DFT results

According to r²SCAN, an O atom (bonded to 4 In; to 3 In without the defect; 3.57 Å from the defect) at an O vacancy (charge 0; the missing O was bonded to 3 In and 1 Ga; nearest metals In at 1.9 Å, In at 2.2 Å, In at 2.5 Å, Ga at 3.1 Å and Ga at 3.5 Å) in amorphous InGaO_x (In/Ga = 3/1) (remark: such values missed their lab check; a learned potential made the glass; it may ionize in a larger cell; includes a lasting rearrangement of the glass; the sign means little, as η is near 1) has a ¹⁷O quadrupole coupling constant (C_Q) of 2.16 MHz and a ηQ of 0.91.
At the LAK on r²SCAN geometries level, an O atom (bonded to 1 Ga and 3 Zn at 1.84 to 2.11 Å) in a-In–Ga–Zn–O with cation ratio In:Ga:Zn = 1:3:6 (defect-free, quenched sample 4) (remark: such values missed their lab check; a learned potential made the glass) shows a ¹⁷O quadrupole coupling constant (C_Q) of -3.20 MHz.
At the LAK on r²SCAN geometries level, an O atom (bonded to 2 Ga and 1 Zn; 3.00 Å from the defect) at an O vacancy (charge +2; the missing O was bonded to 1 In, 1 Ga and 1 Zn; nearest metals Zn at 2.1 Å, In at 2.5 Å, Ga at 3.0 Å, Ga at 3.1 Å and Ga at 3.5 Å) in amorphous InGaZnO₄ quenched at 270 K/ps (remark: such values missed their lab check; a learned potential made the glass; the sign means little, as η is near 1) shows a ¹⁷O quadrupole coupling constant (C_Q) of -4.36 MHz.
According to HSE06 on r²SCAN geometries, an O atom (bonded to 3 In and 1 Zn; 2.54 Å from the defect) at an O vacancy holding two H (charge 0; as two H on metals; the missing O was bonded to 2 In and 2 Zn; nearest metals In at 2.2 Å, In at 2.2 Å, Zn at 2.6 Å, Zn at 3.1 Å and In at 3.7 Å) in a-In–Ga–Zn–O with cation ratio In:Ga:Zn = 2:1:2 (remark: such values missed their lab check; a learned potential made the glass) has a ¹⁷O quadrupole coupling constant (C_Q) of 1.73 MHz.
At the r²SCAN level, an O atom (bonded to 1 In and 3 Zn at 2.00 to 2.17 Å) in a-In–Ga–Zn–O with cation ratio In:Ga:Zn = 5:1:6 (defect-free, quenched sample 2) (remark: such values missed their lab check; a learned potential made the glass) shows a ¹⁷O quadrupole coupling constant (C_Q) of 1.84 MHz and a ηQ of 0.56.
According to LAK on r²SCAN geometries, an O atom (bonded to 4 In; 3.35 Å from the defect) at an O vacancy holding one H (charge -1; as H on metal; the missing O was bonded to 3 In; nearest metals In at 1.8 Å, In at 1.9 Å, In at 2.2 Å, In at 3.5 Å and In at 3.5 Å) in non-crystalline In₂O₃ (remark: such values missed their lab check; a learned potential made the glass; it may ionize in a larger cell; metals trap two of the electrons, and in HSE06 such forms are almost never as stable as charge +1) has a ¹⁷O quadrupole coupling constant (C_Q) of 2.03 MHz.
According to HSE06 on r²SCAN geometries, an O atom (bonded to 1 Ga and 2 Zn at 1.79 to 2.01 Å) in amorphous In-Ga-Zn oxide (In:Ga:Zn = 1:3:2) (defect-free, quenched sample 1) (remark: such values missed their lab check; a learned potential made the glass) has a ¹⁷O quadrupole coupling constant (C_Q) of 3.65 MHz.
According to HSE06 on r²SCAN geometries, an O atom (bonded to 1 In and 2 Ga; 2.95 Å from the defect) at an O vacancy holding one H (charge +1; as H on metal; the missing O was bonded to 1 In, 1 Ga and 1 Zn; nearest metals Ga at 1.7 Å, Zn at 2.1 Å, In at 2.1 Å, In at 3.6 Å and In at 3.8 Å) in a-In–Ga–Zn–O with cation ratio In:Ga:Zn = 2:1:1 (remark: such values missed their lab check; a learned potential made the glass) has a ¹⁷O quadrupole coupling constant (C_Q) of 4.99 MHz.
According to r²SCAN, an O atom (bonded to 1 In and 2 Ga; 3.88 Å from the defect) at interstitial H (charge +1; as a hydroxyl; nearest metals Ga at 2.4 Å, In at 2.7 Å, Ga at 2.8 Å, In at 2.9 Å and In at 3.1 Å) in amorphous InGaO_x (In/Ga = 1/1) (remark: such values missed their lab check; a learned potential made the glass; includes a lasting rearrangement of the glass) has a ¹⁷O quadrupole coupling constant (C_Q) of 6.18 MHz and a ηQ of 0.61.
According to r²SCAN, an O atom (bonded to 3 In and 1 Zn at 2.04 to 2.23 Å) in a-In–Ga–Zn–O with cation ratio In:Ga:Zn = 4:2:3 (defect-free, quenched sample 6) (remark: such values missed their lab check; a learned potential made the glass) has a ¹⁷O quadrupole coupling constant (C_Q) of -1.25 MHz and a ηQ of 0.29.
According to HSE06 on r²SCAN geometries, an O atom (bonded to 3 Ga at 1.80 to 2.03 Å) in amorphous Ga2O3 (defect-free, quenched sample 1) (remark: such values missed their lab check; a learned potential made the glass; the sign means little, as η is near 1) has a ¹⁷O quadrupole coupling constant (C_Q) of -3.19 MHz.
At the HSE06 on r²SCAN geometries level, an O atom (bonded to 4 In; 3.44 Å from the defect) at interstitial H (charge +1; as a hydroxyl; nearest metals In at 2.6 Å, In at 2.6 Å, Ga at 2.7 Å, In at 3.1 Å and Zn at 3.2 Å) in a-In–Ga–Zn–O with cation ratio In:Ga:Zn = 10:1:1 (remark: such values missed their lab check; a learned potential made the glass) shows a ¹⁷O quadrupole coupling constant (C_Q) of 1.72 MHz.
According to HSE06 on r²SCAN geometries, an O atom (bonded to 1 Ga and 3 Zn; 2.82 Å from the defect) at an O vacancy holding one H (charge -1; as H on metal; the missing O was bonded to 2 Ga and 2 Zn; nearest metals Ga at 1.5 Å, Ga at 1.6 Å, Zn at 1.9 Å, Zn at 2.4 Å and Zn at 2.9 Å) in amorphous GaZnO_x (Ga/Zn = 1/1) (remark: such values missed their lab check; a learned potential made the glass; metals trap two of the electrons, and in HSE06 such forms are almost never as stable as charge +1) has a ¹⁷O quadrupole coupling constant (C_Q) of -3.09 MHz.
According to HSE06 on r²SCAN geometries, an O atom (bonded to 1 In, 1 Ga and 2 Zn; 3.52 Å from the defect) at interstitial H (charge +1; as a hydroxyl; nearest metals Zn at 2.3 Å, Zn at 2.5 Å, Zn at 2.5 Å, In at 2.6 Å and In at 2.7 Å) in a-In–Ga–Zn–O with cation ratio In:Ga:Zn = 3:1:2 (remark: such values missed their lab check; a learned potential made the glass; the sign means little, as η is near 1) has a ¹⁷O quadrupole coupling constant (C_Q) of -2.76 MHz.
According to HSE06 on r²SCAN geometries, an O atom (bonded to 4 In; 3.99 Å from the defect) at an O vacancy holding one H (charge +1; as H on metal; the missing O was bonded to 4 In; nearest metals In at 2.2 Å, In at 2.3 Å, In at 2.5 Å, In at 2.7 Å and Zn at 2.9 Å) in amorphous InZnO_x (In/Zn = 5/1) (remark: such values missed their lab check; a learned potential made the glass) has a ¹⁷O quadrupole coupling constant (C_Q) of 1.58 MHz.
At the r²SCAN level, an O atom (bonded to 2 In and 2 Zn; to 2 In, 1 Ga and 1 Zn without the defect; 3.09 Å from the defect) at interstitial H (charge -1; as H on metal; nearest metals In at 1.8 Å, In at 2.5 Å, In at 2.9 Å, Zn at 3.3 Å and Zn at 3.5 Å) in amorphous In-Ga-Zn oxide (In:Ga:Zn = 4:1:1) (remark: such values missed their lab check; a learned potential made the glass; usually not the lowest form at this charge; includes a lasting rearrangement of the glass) shows a ¹⁷O quadrupole coupling constant (C_Q) of -2.67 MHz and a ηQ of 0.86.
At the HSE06 on r²SCAN geometries level, an O atom (bonded to 4 Zn; 3.96 Å from the defect) at interstitial H (charge -1; as a hydroxyl; nearest metals Zn at 2.5 Å, Zn at 2.7 Å, Zn at 2.8 Å, Ga at 2.9 Å and Ga at 3.0 Å) in amorphous Ga-Zn oxide (Ga:Zn = 1:2) (remark: such values missed their lab check; a learned potential made the glass; it may ionize in a larger cell; metals trap two of the electrons, and in HSE06 such forms are almost never as stable as charge +1) shows a ¹⁷O quadrupole coupling constant (C_Q) of 2.99 MHz.
At the r²SCAN level, an O atom (bonded to 1 In and 3 Zn; 2.87 Å from the defect) at interstitial H (charge -1; as H on metal; nearest metals Zn at 1.7 Å, In at 1.9 Å, Zn at 2.5 Å, Zn at 3.2 Å and In at 3.3 Å) in amorphous InZnO_x (In/Zn = 1/1) (remark: such values missed their lab check; a learned potential made the glass; usually not the lowest form at this charge) shows a ¹⁷O quadrupole coupling constant (C_Q) of 2.72 MHz and a ηQ of 0.53.
At the r²SCAN level, an O atom (bonded to 1 In and 2 Ga; 1.68 Å from the defect) at an O vacancy (charge +2; the missing O was bonded to 1 In and 3 Ga; nearest metals In at 2.0 Å, Ga at 2.2 Å, Ga at 2.4 Å, Ga at 2.8 Å and Ga at 3.3 Å) in amorphous In-Ga oxide (In:Ga = 1:5) (remark: such values missed their lab check; a learned potential made the glass; includes a lasting rearrangement of the glass) shows a ¹⁷O quadrupole coupling constant (C_Q) of 6.20 MHz and a ηQ of 0.36.
According to r²SCAN, an O atom (bonded to 2 In and 2 Zn; 3.66 Å from the defect) at interstitial H (charge +1; as a hydroxyl; nearest metals In at 2.5 Å, In at 2.5 Å, In at 3.0 Å, In at 3.0 Å and In at 3.0 Å) in a-In–Ga–Zn–O with cation ratio In:Ga:Zn = 5:1:3 (remark: such values missed their lab check; a learned potential made the glass) has a ¹⁷O quadrupole coupling constant (C_Q) of 2.34 MHz and a ηQ of 0.46.
At the LAK on r²SCAN geometries level, an O atom (bonded to 1 In and 3 Zn; 3.92 Å from the defect) at an O vacancy holding one H (charge -1; as H on metal; the missing O was bonded to 2 In and 2 Zn; nearest metals Zn at 1.9 Å, In at 1.9 Å, Zn at 2.3 Å, In at 2.6 Å and Zn at 3.7 Å) in a-In–Ga–Zn–O with cation ratio In:Ga:Zn = 2:1:3 (remark: such values missed their lab check; a learned potential made the glass; it may ionize in a larger cell; metals trap two of the electrons, and in HSE06 such forms are almost never as stable as charge +1) shows a ¹⁷O quadrupole coupling constant (C_Q) of -1.90 MHz.
According to LAK on r²SCAN geometries, an O atom (bonded to 2 In and 2 Ga at 1.86 to 2.56 Å) in amorphous InGaO_x (In/Ga = 1/2) (defect-free, quenched sample 1) (remark: such values missed their lab check; a learned potential made the glass) has a ¹⁷O quadrupole coupling constant (C_Q) of 3.57 MHz.
At the HSE06 on r²SCAN geometries level, an O atom (bonded to 1 In and 2 Zn; 3.50 Å from the defect) at interstitial H (charge -1; as H on metal; nearest metals Zn at 1.7 Å, In at 2.0 Å, Zn at 2.5 Å, Ga at 3.1 Å and Zn at 3.1 Å) in a-In–Ga–Zn–O with cation ratio In:Ga:Zn = 1:1:2 (remark: such values missed their lab check; a learned potential made the glass; usually not the lowest form at this charge) shows a ¹⁷O quadrupole coupling constant (C_Q) of 4.64 MHz.